First-principles data

## GeSi7 [C2/m], neutral Si vacancy (site 1 of 7), 48-atom cell, Ge-rich
DFT (PBEsol) results
energy of formation: 3.31 eV

## TiCuAl3 [#156]
OFR2 results
density of states N(E) averaged over approximately EF ± 0.4 eV: 0.574 states/eV per atom

## InGa3Se3S [Pm], sheet, 1 layer
rVV10 results
CBM depth below vacuum: 4.56 eV

## ScPd4Au3 (100) surface [#139], 4.1 Å film
HSE06 hybrid DFT results
remark: doubtful: it includes the strain energy of another functional's geometry
surface energy γ: 1.35 J m⁻²

## MgAg2GeS4 [#82], Se on the S site (SeS), 1 in 16
r2SCAN+D3(BJ) results
remark: doubtful: it includes the strain energy of another functional's geometry
substitution energy: 0.39 eV

## Pb2SnSe2Te [#164], I on the Te site (ITe), 1 in 4
r2SCAN meta-GGA results
substitution energy: 0.22 eV

## LiNbO2 [P63/mmc], Re substituting for Li, 1 in 8
r2SCAN meta-GGA results
theoretical widest DOS gap near the Fermi level EF: 0.632 eV
theoretical gap between the highest occupied and lowest unoccupied levels: 0.632 eV

## AuAsTe [#29], 2D sheet, 1 layer
HISS results
ionization potential: 5.23 eV

## BaMgAsF (100) surface [#129], 13.1 Å film
N12-SX results
CBM depth below vacuum: 1.85 eV

## Ca2MoO5 [#5]
DFT (PBEsol) results
remark: without LO-TO splitting
ω_max(Γ): 800 cm⁻¹

## Ta3TiV6Cu2 [#160]
DFT (PBEsol) results
formation enthalpy: -0.01 eV per atom

## MgNi2As (010) surface [#63], 14.4 Å film
mTASK results
density of states N(E) averaged over approximately EF ± 0.2 eV: 0.370 states/eV per atom

## Co5Pd3 [#160]
r2SCAN meta-GGA results
density of states N(E) averaged over approximately EF ± 0.2 eV: 0.818 states/eV per atom
spin polarization around the Fermi energy: -65.12 %
highest spin magnetic moment among all atomic sites: 2.154 μB

## Sc5As4Se [I4/m]
HSE06 hybrid DFT results
remark: doubtful: it includes the strain energy of another functional's geometry
formation enthalpy: -1.69 eV per atom

## Mg4Ga2N [#141], neutral N self-interstitial (N_{i}), 28-atom cell
rev-vdW-DF2 results
density of states N(E) averaged over approximately EF ± 0.4 eV: 0.201 states/eV per atom

## NbS2 (niobium disulfide) [#166], 2D sheet, 1 layer
DFT-LDA results
density of states N(E) averaged over approximately EF ± 0.2 eV: 0.644 states/eV per atom

## Mg4PdAu2 [#166]
HSE06 hybrid DFT results
theoretical band gap: 0.00 eV

## Gd3Cu3Sb4 [#220], neutral Sb on the Cu site (SbCu), 40-atom cell, from the pure elements
MACE-MPA-0 (machine-learned potential) results
energy of formation: 1.75 eV

## Pt8Ag [I4/mmm], neutral Pt vacancy (next to 10 Pt), 27-atom cell
r2SCAN meta-GGA results
avg. 1NN radial relaxation around the defect (+ outward, − inward): -0.089 Å
maximum displacement of a host atom from its unrelaxed position: 0.394 Å

## ScTlIn2Cl6 [#146], Zn on the Tl site (ZnTl), 1 in 4
DFT (PBEsol) results
cell length a: 7.406 Å
unit cell dimension c: 19.15 Å
average of the 6 shortest interatomic distances from the doping site: 2.877 Å
atomic volume change ΔΩ/Ω0: -0.859 %

## W2MnB2 [#127], Re on the Mn site (ReMn), 1 in 6
r2SCAN+rVV10 results
remark: not the ground state
density of states N(E) averaged over approximately EF ± 0.4 eV: 0.368 states/eV per atom
spin polarization around the Fermi energy: -7.07 %
total spin moment ms of the cell: 11.89 μB
highest spin magnetic moment among all atomic sites: 2.485 μB

## Cd6S2SeTe3 [#8]
HSE06 hybrid DFT results
theoretical band gap: 1.25 eV

## InSnI3 [#63], Te on the I site (TeI) (site 2 of 2), 1 in 18
HSE06 hybrid DFT results
remark: doubtful: it includes the strain energy of another functional's geometry
substitution energy: 1.52 eV

## Ba2LaTaO6 [#148], Sc on the Ta site (ScTa), 1 in 4
DFT (PBEsol) results
total spin moment ms of the cell: 2 μB
highest spin magnetic moment among all atomic sites: 0.238 μB